First-principles data

formula & symmetry & system & theory & remark & result \\
\hline
V3S4 & P63/m & Cl substituting for S (4-fold site), 12.5% Cl & PBEsol+DMFT & - & largest lasting moment of a d shell in the paramagnet 0.410 μB; largest instantaneous moment of a d shell 1.871 μB \\
CaCr$_2$O$_6$ & C2/m & yttrium replacing calcium (Y$_{Ca}$), 1 in 4 & PBEsol+DMFT & - & largest lasting moment of a d shell in the paramagnet 1.666 μB; largest instantaneous moment of a d shell 2.186 μB \\
MgMn2P2O8F2 & P1 & neutral F vacancy (next to 1 Mg and 1 Mn), 30-atom cell & PBEsol+DMFT & - & largest lasting moment of a d shell in the paramagnet 4.841 μB; largest instantaneous moment of a d shell 4.856 μB \\
Ti$_2$Mo$_2$C$_3$ & P$\bar{1}$ & - & PBEsol+DMFT & - & largest lasting moment of a d shell in the paramagnet 0.071 μB; largest instantaneous moment of a d shell 1.722 μB; mass enhancement of the quasiparticles 1.094 \\
diiron boride & I4/mcm & iridium replacing iron (Ir$_{Fe}$), 1 in 16 & PBEsol+DMFT & - & largest lasting moment of a d shell in the paramagnet 1.013 μB; largest instantaneous moment of a d shell 1.991 μB \\
Ti$_4$MoC$_4$ & I4/m & (0 0 1) surface, 6.5 Å film & PBEsol+DMFT & - & largest lasting moment of a d shell in the paramagnet 0.135 μB; largest instantaneous moment of a d shell 1.752 μB; mass enhancement of the quasiparticles 1.094 \\
Fe11Si5 & Pm-3m & Pt substituting for Fe (next to 3 Fe and 5 Si), 1 in 22 & PBEsol+DMFT & - & largest lasting moment of a d shell in the paramagnet 2.450 μB; largest instantaneous moment of a d shell 2.680 μB \\
Ta$_6$Co$_{12}$AsP$_{11}$ & P31m & - & PBEsol+DMFT & - & largest lasting moment of a d shell in the paramagnet 0.106 μB; largest instantaneous moment of a d shell 1.359 μB \\
orthorhombic CaMoO$_3$ & - & antimony replacing calcium (Sb$_{Ca}$), 25% Sb & PBEsol+DMFT & - & largest lasting moment of a d shell in the paramagnet 1.505 μB; largest instantaneous moment of a d shell 2.176 μB \\
Mn$_{2}$YO$_{6}$ & P$\bar{3}$1m & Zn on the Mn site (ZnMn), 1 out of 6 & PBEsol+DMFT & - & largest lasting moment of a d shell in the paramagnet 2.668 μB; largest instantaneous moment of a d shell 2.963 μB \\
LiLa2FeO6 & R-3 & - & PBEsol+DMFT & not the ground state & largest lasting moment of a d shell in the paramagnet 2.829 μB; largest instantaneous moment of a d shell 3.097 μB \\
WMoAl2 & P4mm & - & PBEsol+DMFT & - & largest lasting moment of a d shell in the paramagnet 0.096 μB; largest instantaneous moment of a d shell 1.713 μB; mass enhancement of the quasiparticles 1.040 \\
Sr3Fe3Si2NbO14 & P321 & Ge substituting for Si, 1 in 6 & PBEsol+DMFT & not the ground state & largest lasting moment of a d shell in the paramagnet 4.685 μB; largest instantaneous moment of a d shell 4.715 μB \\
HfPdGe & Cmc2$_1$ & - & PBEsol+DMFT & - & largest lasting moment of a d shell in the paramagnet 0.012 μB; largest instantaneous moment of a d shell 0.812 μB; mass enhancement of the quasiparticles 1.009 \\
Mn$_4$FeNi$_5$ & C2/m & (1 0 0) surface, 11.5 Å film & PBEsol+DMFT & - & largest lasting moment of a d shell in the paramagnet 3.926 μB; largest instantaneous moment of a d shell 4.004 μB \\
Ta$_3$Nb$_4$ & I4/mmm & - & PBEsol+DMFT & - & largest lasting moment of a d shell in the paramagnet 0.149 μB; largest instantaneous moment of a d shell 1.740 μB; mass enhancement of the quasiparticles 1.074 \\
tin disulfide & R$\bar{3}$m & iron replacing tin (Fe$_{Sn}$) (site 1 of 2), 1 in 12 & PBEsol+DMFT & - & largest lasting moment of a d shell in the paramagnet 2.272 μB; largest instantaneous moment of a d shell 2.605 μB \\
CrWN2 & Cm & H substituting for N (site 2 of 2), 1 in 16 & PBEsol+DMFT & - & largest lasting moment of a d shell in the paramagnet 2.500 μB; largest instantaneous moment of a d shell 2.849 μB \\
KRhTe$_2$ & P$\bar{3}$m1 & - & PBEsol+DMFT & - & largest lasting moment of a d shell in the paramagnet 0.037 μB; largest instantaneous moment of a d shell 1.132 μB \\
Sc$_6$MnAs$_2$ & P$\bar{6}$2m & - & PBEsol+DMFT & - & largest lasting moment of a d shell in the paramagnet 0.229 μB; largest instantaneous moment of a d shell 2.112 μB \\
AgCrTiS$_4$ & I2$_1$2$_1$2$_1$ & neutral antisite silver on the chromium sublattice (Ag$_{Cr}$), 28-atom cell & PBEsol+DMFT & - & largest lasting moment of a d shell in the paramagnet 3.049 μB; largest instantaneous moment of a d shell 3.279 μB \\
MnZn$_2$N$_3$ & Cmc2$_1$ & (1 0 0) surface, 9.4 Å film & PBEsol+DMFT & not the ground state & largest lasting moment of a d shell in the paramagnet 1.773 μB; largest instantaneous moment of a d shell 2.363 μB \\
Co3CdN & Pm-3m & C substituting for N, 1 in 7 & PBEsol+DMFT & - & largest lasting moment of a d shell in the paramagnet 0.781 μB; largest instantaneous moment of a d shell 1.550 μB \\
Zr2Ti2Cr3N7 & R3m & C substituting for N (site 1 of 7), 4.76% C & PBEsol+DMFT & - & largest lasting moment of a d shell in the paramagnet 2.622 μB; largest instantaneous moment of a d shell 2.914 μB \\